Computed values

Formula  Space group  System  Functional  Mean electron mass [m_e]
GeSi2N4  P2_1/m, monoclinic  -0.8% biaxial strain in the (001) plane  PBE  0.43